| Formula | Space group | Theory | Mean Bader charge on barium atoms [e] | Mean Bader charge on palladium atoms [e] | Mean Bader charge on antimony atoms [e] |
|---|---|---|---|---|---|
| BaPd2Sb2 | P21/m, No. 11 | r2SCAN+rVV10 | 1.28 | -0.60 | -0.04 |